First-principles data

Formula  Symmetry  System  Functional  Volume [Å³ per atom]
Ni₄SrBa₃O₈  Imm2, No. 44  +0.5% strain applied along the [001] axis  DFT-r2SCAN  15.3